DFT results

Calculations on tetragonal (P42/nmc) Hf0.5Zr0.5O2 with Sc on 6.25% of the cation sites and compensating vacancies on 1.56% of the O sites (clamped to the polar phase's (111) plane at 0% biaxial strain, in its own lowest orientation, one quasi-random Hf15Zr15Sc2O63 cell) with r²SCAN+rVV10 yield a mean Bader charge of Sc of 2.12 e, a mean Bader charge of Hf of 2.73 e, a mean Bader charge of Zr of 2.70 e and a mean Bader charge of O of -1.36 e.